Within HSE06 on r²SCAN+rVV10 geometries, t-phase Hf0.5Zr0.5O2 (P42/nmc) with 12.5% Tb (cation-site basis) and 3.12% compensating O vacancies (O-site basis) (zero external stress, random alloy modelled by one Hf14Zr14Tb4O62 SQS) (remark: not checked against measurements; the tetragonal cell is distorted, and is tetragonal only on average; nearer to cubic than to tetragonal; 4f levels left out) is found to have an offset of the highest occupied level from that of the polar Pca2_1 phase, aligned at the anions of -0.01 eV and a CBM relative to the polar Pca21 phase's CBM, anion-aligned of 0.29 eV.

Within HSE06 on r²SCAN+rVV10 geometries, antipolar orthorhombic (Pbca) HfO2 with Se on 3.12% of the anion sites (Hf32O62Se2 supercell, cell shape and volume relaxed to zero stress) (remark: not checked against measurements) is found to have an offset of the highest occupied level from that of the polar Pca2_1 phase, aligned at the anions of 0.00 eV and a CBM relative to the polar Pca21 phase's CBM, anion-aligned of -0.15 eV.